{"compound": "Bi2AsS2", "space_group": "C2/m", "system": "(010) surface, 8.1 Å film", "method": "HSE06", "ionization potential [eV]": 5.2}
{"compound": "O5 Sr2 Zn3", "system": "(010) surface slab, slab thickness of about 8 Å, indexed in the ordered cell, Zn atoms nearest the surface replaced with Hg", "method": "LDA", "ionization potential [eV]": 4.9}
{"compound": "(100)-oriented disodium chromate surface", "space_group": "No. 121", "system": "film 5.5 angstroms in thickness", "method": "PBEsol", "ionization potential [eV]": 6.4}
{"compound": "Cu2SiS3", "space_group": "Cmc21", "system": "(110) surface, 10.9 Å film", "method": "HSE06", "ionization potential [eV]": 6.0}
{"compound": "(101̄1)-oriented Cr2 O6 Y1 surface", "space_group": "No. 162", "system": "film 12.7 angstroms in thickness", "method": "r2SCAN", "ionization potential [eV]": 5.5}
{"compound": "SrUO4", "space_group": "R-3m", "system": "(11-20) surface, 5.8 Å film", "method": "HSE06", "ionization potential [eV]": 5.4}
{"compound": "Ga2Si2O7", "space_group": "P21/c", "system": "(010) surface, 4.7 Å film", "method": "BEEF-vdW", "ionization potential [eV]": 7.7}
{"compound": "ordered W₀.₅Mo₀.₅S₀.₅Se₁.₅", "space_group": "No. 11", "system": "freestanding sheet, 1L", "method": "TM", "remark": "doubtful", "ionization potential [eV]": 5.5}
{"compound": "InSbS", "space_group": "C2/m", "system": "sheet, 4 layers", "method": "r²SCAN+D3(BJ)", "ionization potential [eV]": 5.3}
{"compound": "(100)-oriented Cs1 Ge1 S5 Ta1 surface", "space_group": "No. 2", "system": "film 13.2 angstroms in thickness", "method": "LDA", "ionization potential [eV]": 5.4}
{"compound": "Bi1 Br6 Rh1", "system": "neutral missing bismuth atom in a sheet, 32-atom simulation cell", "method": "PBEsol", "ionization potential [eV]": 6.4}
{"compound": "(100)-oriented Mg1 Nb2 S4 surface", "space_group": "No. 58", "system": "film 5.7 angstroms in thickness", "method": "PBEsol", "ionization potential [eV]": 4.2}
{"compound": "(010)-oriented As1 Se1 Y1 surface", "space_group": "No. 62", "system": "film 3.9 angstroms in thickness", "method": "HSE06", "ionization potential [eV]": 5.6}
{"compound": "PbSnPo2", "space_group": "R-3m", "system": "(11-20) surface, 4.6 Å film", "method": "HISS", "ionization potential [eV]": 4.7}
{"compound": "(100)-oriented K1 Na2 P1 surface", "space_group": "No. 59", "system": "film 4.9 angstroms in thickness", "method": "r²SCAN+rVV10", "ionization potential [eV]": 2.6}
{"compound": "Rb2CdO2", "space_group": "Pbcn", "system": "(001) surface, 6.3 Å film", "method": "PBEsol+D3", "ionization potential [eV]": 1.9}
{"compound": "(010)-oriented ordered K₀.₆Na₀.₄I surface", "space_group": "No. 71", "system": "film 10.3 angstroms in thickness", "method": "r2SCAN", "ionization potential [eV]": 6.0}
{"compound": "Bi2O2BrI", "system": "neutral I-on-Br antisite in a sheet, 24-atom cell", "method": "SOGGA", "remark": "doubtful", "ionization potential [eV]": 6.3}
{"compound": "(100)-oriented K2NiF4-type C2S surface", "system": "film 3.6 angstroms in thickness", "method": "SG4", "ionization potential [eV]": 4.3}
{"compound": "(001)-oriented Cs3 F1 H2 surface", "space_group": "No. 71", "system": "film 19.6 angstroms in thickness", "method": "HSE06", "ionization potential [eV]": 3.6}
{"compound": "Hf1 Pt1 Se6 Sn1", "system": "freestanding sheet", "method": "HSE06", "ionization potential [eV]": 6.3}
{"compound": "PbCl2", "system": "(001) film, about 9 Å thick", "method": "rev-vdW-DF2", "ionization potential [eV]": 6.9}
{"compound": "Hg2Zn3S4Se", "space_group": "Cm", "system": "(010) surface, 7.9 Å film", "method": "HSE06", "ionization potential [eV]": 6.4}
{"compound": "Cd3Zn2S3Te2", "space_group": "I-4m2", "system": "(100) surface, 8.4 Å film", "method": "HSE06", "ionization potential [eV]": 5.6}